Q: What does r2SCAN give for BiThTe (P4/nmm)?
A: The solar absorptivity of a planar surface is 52 %, the plasmonic quality factor −ε$_1$/ε$_2$ at 633 nm is 0.00, the spectral reflectance at 633 nm is 35 % and the visible light transmittance of a film 10 nm thick is 38 %.

Q: What does r2SCAN give for SrAu$_2$ (Imma)?
A: The solar absorptivity of a planar surface is 46 %, the plasmonic quality factor −ε$_1$/ε$_2$ at 633 nm is 0.00, the spectral reflectance at 633 nm is 41 %, the visible light transmittance of a film 10 nm thick is 35 %, the polarization contrast in reflectance at 633 nm is 34 points and the intermediate-to-maximum principal plasma frequency ratio is 0.94.

Q: What does r2SCAN give for Mg$_7$Mo$_5$Rh$_8$ (P4/mmm)?
A: The solar absorptivity of a planar surface is 34 %, the plasmonic quality factor −ε$_1$/ε$_2$ at 633 nm is 0.41, the spectral reflectance at 633 nm is 62 %, the visible light transmittance of a film 10 nm thick is 24 %, the polarization contrast in reflectance at 633 nm is 3 points and the intermediate-to-maximum principal plasma frequency ratio is 1.

Task: estimate the r2SCAN result for BaBi$_2$ (Fd-3m).
Answer: solar absorptivity of a planar surface 33 %, plasmonic quality factor −ε$_1$/ε$_2$ at 250 nm 0.44, spectral reflectance at 250 nm 47 %, visible light transmittance of a film 10 nm thick 34 % and polarization contrast in reflectance at 250 nm 0 points

Q: What does r2SCAN give for TlLu2Te6 (I4/mmm)?
A: The solar absorptivity of a planar surface is 43 %, the plasmonic quality factor −ε$_1$/ε$_2$ at 633 nm is 0.00, the spectral reflectance at 633 nm is 58 % and the visible light transmittance of a film 10 nm thick is 69 %.

Task: estimate the r²SCAN+rVV10 result for CaPtSi (Pnma).
Answer: solar absorptivity of a planar surface 41 %, plasmonic quality factor −ε$_1$/ε$_2$ at 633 nm 0.58, spectral reflectance at 633 nm 59 %, visible light transmittance of a film 10 nm thick 45 % and polarization contrast in reflectance at 633 nm 23 points

Q: What does r2SCAN give for Li2AlGe (Fm-3m)?
A: The solar absorptivity of a planar surface is 27 %, the plasmonic quality factor −ε$_1$/ε$_2$ at 250 nm is 1.13, the spectral reflectance at 250 nm is 65 % and the visible light transmittance of a film 10 nm thick is 12 %.

Task: estimate the r2SCAN result for Heusler LiPd$_2$Si.
Answer: solar absorptivity of a planar surface 26 %, plasmonic quality factor −ε$_1$/ε$_2$ at 633 nm 1.77, spectral reflectance at 633 nm 73 % and visible light transmittance of a film 10 nm thick 58 %